Simulation summary

[an optimally tuned hybrid (PBE-based)] triclinic W₉Se₁₃S₁₇ (P1): tuned short-range Fock exchange fraction α = 31.7 %, WF spread Ω for the orbital used to tune the hybrid = 2.10 Å²
[an optimally tuned hybrid (PBE-based)] orthorhombic zinc tin nitride (Pna2₁): tuned short-range Fock exchange fraction α = 17.9 %, WF spread Ω for the orbital used to tune the hybrid = 1.59 Å²
[an optimally tuned hybrid (PBE-based)] tetragonal magnesium telluride (MgTe) (P4₂/mmc): tuned short-range Fock exchange fraction α = 41.6 %, WF spread Ω for the orbital used to tune the hybrid = 2.81 Å²
[an optimally tuned hybrid (PBE-based)] orthorhombic BaYCuTe₃ (Cmcm): tuned short-range Fock exchange fraction α = 35.7 %, WF spread Ω for the orbital used to tune the hybrid = 3.21 Å²
[an optimally tuned hybrid (PBE-based)] orthorhombic BaYAgTe₃ (Cmcm): tuned short-range Fock exchange fraction α = 35.4 %, WF spread Ω for the orbital used to tune the hybrid = 3.20 Å²
[an optimally tuned hybrid (PBE-based)] BaO (I4/m): tuned short-range Fock exchange fraction α = 22.7 %, WF spread Ω for the orbital used to tune the hybrid = 1.75 Å²
[an optimally tuned hybrid (PBE-based)] LiSc2TaO6 (Pmn21): tuned short-range Fock exchange fraction α = 26.5 %, WF spread Ω for the orbital used to tune the hybrid = 1.10 Å²
[an optimally tuned hybrid (PBE-based)] chalcopyrite CuGaS2 (I-42d): tuned short-range Fock exchange fraction α = 25.1 %, WF spread Ω for the orbital used to tune the hybrid = 3.79 Å²
[an optimally tuned hybrid (PBE-based)] monoclinic LuYMgSnO₆ (P2₁): tuned short-range Fock exchange fraction α = 27.1 %, WF spread Ω for the orbital used to tune the hybrid = 1.15 Å²
[an optimally tuned hybrid (PBE-based)] triclinic ordered Hf₀.₅Ti₀.₅S₃ (P1̄): tuned short-range Fock exchange fraction α = 20.1 %, WF spread Ω for the orbital used to tune the hybrid = 2.47 Å²
[an optimally tuned hybrid (PBE-based)] cubic NaCaAs (F4̄3m): tuned short-range Fock exchange fraction α = 38.7 %, WF spread Ω for the orbital used to tune the hybrid = 3.10 Å²
[an optimally tuned hybrid (PBE-based)] monoclinic Tl₂Hg₂Cd₄Te₇ (Cm): tuned short-range Fock exchange fraction α = 27.7 %, WF spread Ω for the orbital used to tune the hybrid = 4.26 Å²
[an optimally tuned hybrid (PBE-based)] Li4Lu7HfTa4O23N (P1): tuned short-range Fock exchange fraction α = 21.9 %, WF spread Ω for the orbital used to tune the hybrid = 1.70 Å²
[an optimally tuned hybrid (PBE-based)] tetragonal platinum(II) sulfide (PtS) (P4₂/mmc): tuned short-range Fock exchange fraction α = 21.5 %, WF spread Ω for the orbital used to tune the hybrid = 1.48 Å²
[an optimally tuned hybrid (PBE-based)] monoclinic K₆Ag₆BrF₂₃ (Cm): tuned short-range Fock exchange fraction α = 48.4 %, WF spread Ω for the orbital used to tune the hybrid = 5.08 Å²
[an optimally tuned hybrid (PBE-based)] monoclinic BiAlO₃ (Cm): tuned short-range Fock exchange fraction α = 22.1 %, WF spread Ω for the orbital used to tune the hybrid = 1.77 Å²